Crystal	Symmetry	Theory	Atomic volume [Å^3/atom]
HfPtCuIn	F-43m	r2SCAN	17.0